molybdenum (110) with 0.5 monolayer of adsorbed oxygen in threefold hollow sites, forming a (2×1) superstructure, one impact of a neutral 50 eV Ar atom, incident at 55° from the normal, on a line that passes 1.28 Å from O 1.1 Å above the top and 1.56 Å from Mo at the top, slab at 0 K, depths below the host's highest atom, negative above it; r²SCAN molecular dynamics (remark: one trajectory, not a mean); distance of the incident particle from the nearest target atom 26.8 fs into the simulation 2.11 Å; distance of the incident particle from the nearest target atom 31.5 fs into the simulation 2.18 Å; distance of the incident particle from the nearest target atom 50.7 fs into the simulation 1.68 Å; distance of the incident particle from the nearest target atom 61.7 fs into the simulation 1.76 Å; distance of the incident particle from the nearest target atom 80.2 fs into the simulation 2.67 Å; distance of the incident particle from the nearest target atom 104 fs into the simulation 3.93 Å
bare monoclinic HfO2(-111), one impact of a neutral 25 eV N atom, incident along the normal, on a line that passes 0.80 Å from O 1.2 Å below the top and 1.59 Å from Hf 1.2 Å below the top, slab at 0 K, depths below the host's highest atom, negative above it; r²SCAN molecular dynamics (remark: one trajectory, not a mean); distance of the incident particle from the nearest target atom 18.6 fs into the simulation 1.03 Å; distance of the incident particle from the nearest target atom 23.1 fs into the simulation 1.39 Å; distance of the incident particle from the nearest target atom 64.1 fs into the simulation 2.08 Å; distance of the incident particle from the nearest target atom 130.4 fs into the simulation 1.65 Å; distance of the incident particle from the nearest target atom 230.6 fs into the simulation 1.57 Å; distance of the incident particle from the nearest target atom 373.3 fs into the simulation 1.22 Å